- trigonal MgCd₂Zn₃Se₆ (P31m, no. 157): HSE06 (remark: doubtful: it includes the strain energy of another functional's geometry) excess enthalpy over a mechanical mixture of P3m1 MgZnSe₂ and P3m1 CdZnSe₂ -0.619 meV/atom